Calculations on an O atom (neighbours Ga at 1.91 Å (which has 5 O), Ga at 1.92 Å (5 O), Zn at 1.94 Å (4 O); 2.79 Å from the defect) at an O vacancy holding one H (charge +1; as H on metal; the missing O was bonded to 1 Ga and 3 Zn; nearest metals Ga at 1.8 Å, Zn at 1.9 Å, Zn at 2.9 Å, Zn at 3.1 Å and Ga at 3.3 Å) in amorphous InGaZnO₄ generated with a cooling rate of 3 K/ps with HSE06 on r2SCAN geometries (remark: such values missed their lab check; a learned potential made the glass; includes a lasting rearrangement of the glass) yield a ¹⁷O quadrupole coupling C_Q (eQV_zz/h) of 4.85 MHz and an asymmetry parameter η of the electric field gradient tensor of 0.53.